crystal & symmetry & system & method & shortest interatomic distance to Bi at the core [angstrom] & q_Löwdin(Bi) at the dislocation core [e] & lowest-energy site to core center distance [angstrom] & excess Voronoi volume of the lowest-energy site, evaluated in the undecorated dislocation core [%] \\
\hline
molybdenum & Im$\bar{3}$m, cubic & substitutional Bi (Mo site) at the mixed-character 1/2⟨111⟩ dislocation with 71° between line and Burgers vector, Burgers vector 1/2⟨111⟩, line along ⟨111⟩, glide plane (110), one defect per 8.1 Å of line & GGA-PBEsol & 2.77 & -0.07 & 2.3 & 12.4 \\